Simulation summary

We ran optB88-vdW//rev-vdW-DF2 on cyclo[C(CH2CH3)(SiH)CHCHCHCH]* → EtCp* + SiH* on Si-terminated CoSi2(111) (remark: the same calculation in rev-vdW-DF2 missed its lab check; the barrier may be too low, as DFT didn't follow the whole path) and found that its energy barrier for the surface reaction from the adsorbed initial state is 0.67 eV.
We ran ωB97M-V//r2SCAN+rVV10 on the reaction [C2H3O2]* + HfCp(OMe)3 → OMe* + [C2H3O2]Hf(C5H5)(OMe)2 (HfCp(OMe)3 = (cyclopentadienyl)trimethoxohafnium) at a full inhibitor layer of acetic acid (bound by AcOH + OH* → C2H3O2* + H2O; 3.4 per nm²), less one molecule per cell, on amorphous SiO2 with 4.1 OH per nm² (1.45 nm² cell) (remark: not checked against measurements; one patch of a glass that a learned potential made; the slab has a lower form) and found that its apparent barrier (transition state vs. separated reactants) is -0.18 eV, its Ea from the adsorbed state is 1.11 eV, its reaction energy before product desorption, relative to the separated reactants is -0.94 eV and its overall reaction energy, separated reactants to separated products is -0.36 eV.
We ran r2SCAN on HSE06 geometries on interstitial O next to interstitial O in monoclinic ZrO2 (P21/c) (charge +1, spin 1/2, about C1 symmetry, nucleus: O with 1 O at 1.36 Å and 3 Zr at 2.22 to 2.83 Å, part of the defect and with the most spin) (remark: in a test radical the isotropic part was over 25% off the all-electron value) and found that its Fermi contact hyperfine coupling a_iso of ¹⁷O is -71.5 MHz and its anisotropic ¹⁷O hyperfine coupling constant b (A∥ = a + 2b) is -96.6 MHz.
When the gas-phase reaction Ru(acac)2(CO)2 → Ru(acac)(CO)2 + acac (acac: acetylacetonate) is calculated with ωB97M-V//PBE0-D3(BJ) (remark: not checked against measurements), the ΔHr(T = 298 K) is 309.3 kJ mol⁻¹.
When cyclo[C(CH3)(SiI3)CHCHCHCH]* → MeCp* + SiI3* on Si-terminated PtSi(011) (b < a < c) is calculated with harmonic transition-state theory on RPBE//rev-vdW-DF2, the decadic logarithm of the forward rate coefficient in s⁻¹ at 200 °C is 5.5, the decadic logarithm of the forward rate coefficient in s⁻¹ at 300 °C is 7.1, the decadic logarithm of the forward rate coefficient in s⁻¹ at 400 °C is 8.2 and the log10 of the probability of reaction per surface impingement from the gas at 300 °C is -10.2.
When the gas-phase dissociative electron attachment e⁻ + Se(vinyl)Cl → Se(vinyl) + Cl⁻ is calculated with ωB97M-V//ωB97X-D3(BJ) (remark: not checked against measurements), the 0 K thermochemical threshold energy is -1.06 eV.
We ran GGA-PBEsol on NaCl-type AlN with Er substituting 4.17% of the cations (unstressed, disorder represented by a single Al46Er2N48 quasirandom cell) (remark: the same calculation in HSE06 missed its lab check; 4f levels left out) and found that its calculated energy gap (counting any defect levels) is 3.91 eV.
We ran PBE0-D3(BJ)//ωB97X-D3(BJ) on the gas-phase DEA channel VO(NH2)3 + e⁻ → VO(NH2)2⁻ + NH2 (remark: not checked against measurements) and found that its 0 K thermochemical threshold energy is 2.15 eV.
We ran r2SCAN+rVV10 on Sb ad-cluster of 4 atoms on Si(111) with full H termination, one H to each top Si atom (without surface reaction) (remark: this method missed its lab check; the flat form isn't level) and found that its energy of the heaped or upright form less the flat-lying form is -1.67 eV.
We ran rev-vdW-DF2//r2SCAN+rVV10 on the reaction SiH2* → SiH* + H* (decomposition of an adsorbed fragment; the group's H moves to a surface Si atom that is two bonds from its site) bridging the two atoms of one dimer (Si and Si) on Si(001)-(2×1), otherwise clean, 1 subsurface Ge atom under the site (2.36 nm² supercell) (remark: r2SCAN+rVV10 missed its lab check on barriers; the path was followed in a higher electronic state) and found that its forward reaction barrier, Ea,fwd is 0.98 eV and its reverse activation barrier Ea(rev) is 0.82 eV.
We ran r2SCAN+rVV10 on wurtzite AlN co-doped with Ca (8.33% of cation sites) and Si (8.33% of cation sites) ((0001) growth plane, -2% biaxial strain, disorder represented by a single quasi-random Al40Ca4Si4N48 supercell) (remark: not checked against measurements) and found that its clamped static relative permittivity perpendicular to the c axis is 8.08 and its κ33 (static, fixed strain) is 9.66.
When interstitial C paired with Al substituting for Rh in metallic rhodium (Fm-3m) (108-site supercell, pair separation 4.27 Å, 1 common host neighbor, C coordinated by 6 Rh) is calculated with RPBE on rescaled r2SCAN geometries (remark: not checked against measurements), the Eb (positive if bound) is 0.040 eV.
We ran r2SCAN + a Boltzmann size-effect model on nickel monosilicide (Pmmn) (top-surface normal (111), J in the surface plane, J ⊥ [1-10], single crystal, p = 0, b > a setting) (remark: not checked against measurements; its bulk resistivity comes from a calculation that missed its lab check) and found that its electrical resistivity at T = 295 K for a square cross-section interconnect line with 5 nm width is 28.8 micro-ohm cm, its electrical resistivity at T = 295 K for a square cross-section interconnect line with 10 nm width is 18.3 micro-ohm cm and its electrical resistivity at T = 295 K for a square cross-section interconnect line with 20 nm width is 12.9 micro-ohm cm.
When a Ga atom (bonded to 5 O; 3.90 Å from the defect) at an O vacancy (charge +2; the missing O was bonded to 3 Ga; nearest metals Ga at 2.0 Å, Ga at 2.1 Å, Ga at 2.2 Å, Zn at 2.7 Å and Zn at 3.1 Å) in amorphous InGaZnO_x (In/Ga/Zn molar ratio 1/2/1) is calculated with HSE06 on r2SCAN geometries (remark: such values missed their lab check; a learned potential made the glass), the ⁷¹Ga NMR quadrupolar coupling parameter C_Q is 18.8 MHz.
When the Ru(CH2CHCCH2)/Ru(10-15) adsorption system is calculated with rev-vdW-DF2, the net charge of the adsorbed species by Bader analysis is -0.45 e, the work-function difference between the surface with and without the adsorbate, one adsorbate per 1.35 nm² is -0.27 eV and the highest harmonic wavenumber of the adsorbate is 3042 cm⁻¹.
When a Fe atom occupying an Al lattice site (Fe_Al) in aluminium nitride (neutral defect with 5 unpaired electrons, concentration 1 × 10²⁰ cm⁻³) is calculated with r2SCAN + T-matrix and Boltzmann transport (remark: this method missed its lab check; leaves out scattering by the defect's spin or reorientation), the avg. phonon-defect scattering rate (ΔM only, f = 2 THz) is 0.14 ns⁻¹, the avg. phonon-defect scattering rate (ΔM only, f = 3 THz) is 0.87 ns⁻¹, the avg. phonon-defect scattering rate (ΔM only, f = 4 THz) is 3.7 ns⁻¹, the avg. phonon-defect scattering rate (ΔM only, f = 6 THz) is 53 ns⁻¹, the avg. phonon-defect scattering rate (ΔM only, f = 8 THz) is 53 ns⁻¹ and the avg. phonon-defect scattering rate (ΔM only, f = 12 THz) is 41 ns⁻¹.